Formula  Symmetry  Theory  Result
orthorhombic La₄RuZn₃  Pmm2  PBEsol+DMFT  highest long-lived on-site d-electron moment in the paramagnetic (PM) phase 0.081 μ_B; maximum equal-time d-shell moment 1.480 μ_B; ratio of the quasiparticle effective mass to the band mass 1.017
Ta6C  P-31m  MACE-MPA-0 (machine-learned potential)  lowest zone-center optical phonon frequency (negative if imaginary) -27.22 cm-1